* WSi2 [I4/mmm], free-standing 3.12 nm thick (001) film, 24-atomic-layer slab, Si-terminated on both sides, unrelaxed spacing of 1.29 Å to the subsurface W layer: PBEsol on rescaled r2SCAN geometries density of states at the Fermi level 0.161 states/(eV atom)
* amorphous Co35Al65, melt-quenched, begun with parallel moments: LDA on PBEsol geometries (remark: a learned potential made the glass) density of states at the Fermi level 0.50 states/(eV atom)
* OsSi [Pm-3m], free-standing 1.18 nm diameter [110] nanowire, Os18Si18 per period, 36 atoms in total: RPBE on rescaled r2SCAN geometries (remark: functionals differ widely on its moments; its moments gain little, and may vanish with more k-points) density of states at the Fermi level 0.922 states/(eV atom)
* PdSi [Pnma], free-standing 0.97 nm diameter [100] nanowire, Pd14Si14 per period, 28 atoms in total: PBEsol + non-self-consistent spin-orbit coupling on rescaled r2SCAN geometries (remark: partly reconstructed from the ideal cut) density of states at the Fermi level 0.194 states/(eV atom)
* TaSi2 [P6_222], free-standing 1.07 nm diameter [2-1-10] nanowire, Ta10Si20 per period, 30 atoms in total: PBEsol on rescaled r2SCAN geometries (remark: partly reconstructed from the ideal cut; functionals differ widely on its moments) density of states at the Fermi level 0.665 states/(eV atom)
* Al2Cu [I4/mcm], randomly placed Ge atoms on Al sites, 2.9 defects per 100 lattice sites, i.e. 4% of the Al sublattice: PBEsol density of states at the Fermi level 0.32 states/(eV atom)
* NbAs [I4_1md], free-standing 2.95 nm thick (001) film, thickness: 20 atomic layers, termination: asymmetric (Nb on top), adsorbate: O (ordered, top side only), coverage: 8.3 atoms/nm²: r2SCAN density of states at the Fermi level (per atom of the conductor) 0.165 states/(eV atom)
* Re [P6_3/mmc], free-standing 1.9 nm thick (10-11) film, atomic layers: 18, termination: Re (both surfaces), as-cut outer layer spacing: 0.35 Å: RPBE on rescaled r2SCAN geometries density of states at the Fermi level 0.895 states/(eV atom)
* Al2Pt [Fm-3m], free-standing 0.58 nm diameter [100] nanowire, Al6Pt3 per period, 9 atoms in total: r2SCAN density of states at the Fermi level (broadened, with the Fermi level inside its gap) 0.0007 states/(eV atom)
* Cu [Fm-3m], randomly placed S atoms on Cu sites, 5.8 per 100 lattice sites: r2SCAN on PBEsol geometries density of states at the Fermi level 0.27 states/(eV atom)
* Mo [Im-3m], randomly placed Ti atoms on Mo sites, concentration of 12.0 per 100 host sites: PBEsol density of states at the Fermi level 0.53 states/(eV atom)
* ScAl3 [Pm-3m], randomly placed In atoms on Al sites, 5.8 defects per 100 lattice sites, i.e. 8% of the Al sublattice: LDA on PBEsol geometries density of states at the Fermi level 0.34 states/(eV atom)
* Al3Pd2 [P-3m1], free-standing 0.64 nm diameter [10-10] nanowire, Al9Pd6 per period, 15 atoms in total: PBEsol on rescaled r2SCAN geometries (remark: partly reconstructed from the ideal cut) density of states at the Fermi level 0.492 states/(eV atom)
* ZrAl3 [I4/mmm], free-standing 1.08 nm thick (001) film, D0₂₃ structure, symmetric Al-terminated slab of 7 layers, cut 2.14 Å above the next layer containing both Al and Zr: RPBE on rescaled r2SCAN geometries density of states at the Fermi level 0.504 states/(eV atom)
* Al [Fm-3m], free-standing 2.41 nm diameter [111] nanowire, 199 atoms per unit cell: PBEsol on rescaled r2SCAN geometries density of states at the Fermi level 0.400 states/(eV atom)
* W2N [I41/amd], free-standing 0.55 nm diameter [110] nanowire, 12 atoms per repeat, as W8N4: r2SCAN (remark: partly reconstructed from the ideal cut; magnetic here, unlike the bulk, perhaps spuriously; functionals differ widely on its moments; its moments gain little, and may vanish with more k-points) density of states at the Fermi level (broadened, with the Fermi level inside its gap) 0.0971 states/(eV atom)
* amorphous phase of Ru50Mo50, generated by melt quenching: PBEsol (remark: a learned potential made the glass) density of states at the Fermi level 0.91 states/(eV atom)
* Ni [Fm-3m], free-standing 1.8 nm thick (111) film, thickness of 9 atomic planes: r2SCAN on rescaled PBEsol geometries density of states at the Fermi level 1.06 states/(eV atom)
* TaN [Fm-3m], free-standing 1.09 nm thick (110) film, thickness of 7 atomic planes: RPBE on rescaled r2SCAN geometries density of states at the Fermi level 0.442 states/(eV atom)
* Co [Fm-3m], free-standing 0.83 nm diameter [111] nanowire, 31 atoms per unit cell: r2SCAN on rescaled PBEsol geometries (remark: a lower magnetic state may have been missed) density of states at the Fermi level 0.737 states/(eV atom)
* Nb3Al [Pm-3n], free-standing 0.64 nm thick (111) film, 9 atomic layers, both faces Al-terminated: PBEsol on rescaled r2SCAN geometries density of states at the Fermi level 0.984 states/(eV atom)
* HfN [Fm-3m], free-standing 1.13 nm thick (100) film, thickness of 5 atomic planes: PBEsol on rescaled r2SCAN geometries density of states at the Fermi level 0.300 states/(eV atom)
* TiSi [Pnma], free-standing 1.95 nm thick (100) film, 24-atomic-layer slab, Ti-terminated on both sides, unrelaxed spacing of 0.86 Å to the subsurface Si layer: r2SCAN density of states at the Fermi level 0.328 states/(eV atom)
* Au [Fm-3m], free-standing 1.19 nm thick (111) film, 5 atomic layers, with 6.8 F atoms/nm² adsorbed in an ordered layer on the top face: r2SCAN density of states at the Fermi level (per atom of the conductor) 0.289 states/(eV atom)